According to OFR2, La$_2$N$_3$ in P$\bar{3}$m1 has a formation energy of -0.64 eV/atom.